{"formula": "low quartz (SiO2)", "case": "oxygen divacancy (V_O–V_O), charge -1, spin 1/2, about C2 symmetry, nucleus: O with 2 Si at 1.59 to 1.68 Å, 1.68 Å from the atom with the most spin, mean of 2 alike", "xc": "DD-PBE0 on HSE06 geometries", "¹⁷O A_iso [MHz]": 5.49, "anisotropic ¹⁷O hyperfine coupling constant b (A∥ = a + 2b) [MHz]": -1.06, "quadrupolar coupling constant χ of oxygen-17 [MHz]": -5.74, "integrated spin magnetization in the atom's Voronoi volume [electrons]": 0.021}
{"formula": "decomposition step of surface-bound cyclic CCCH(O)CHCHCH to cyclic CCCCH(O)CHCH plus adsorbed H on Mo(321)", "xc": "rev-vdW-DF2", "remark": "this method missed its lab check", "forward activation barrier from the adsorbed reactant [eV]": 0.95}